When Au3Ag2In in P-6m2 (+1.5% shear strain between [11-20] and [0001]) is calculated with DFT (PBEsol) (remark: without LO-TO splitting), the ω_max(Γ) is 168 cm^-1.
We ran DFT (PBEsol) on Ti3NbCN3 in Pmm2, no. 25 and found that its lowest zone-centre optic mode frequency (negative when imaginary) is 156.4 cm^-1, its λ_ep is 0.675 and its electron mean free path at 300 K is 4.075 nm.
We ran r2SCAN+rVV10 on WTiMo2Te8 in Pmm2, no. 25 and found that its longest W–neighbour distance in the first coordination sphere is 2.730 angstrom.
When Cs2NbOF5 in I4mm, no. 107 is calculated with MACE-MPA-0 (machine-learned potential) (remark: without LO-TO splitting), the ω_max(Γ) is 863 cm^-1.